r2SCAN+rVV10 run on orthorhombic Sb2Se3 (Pnma), Cu on Sb's site, on the 4c site with 5 Se neighbours at a mean 2.84 Å (remark: this charge state isn't settled) finished: Cu–Se nearest-neighbour bond length for charge -4 = 2.33 angstrom, off-center distance of the Cu dopant, charge state -4 = 1.14 angstrom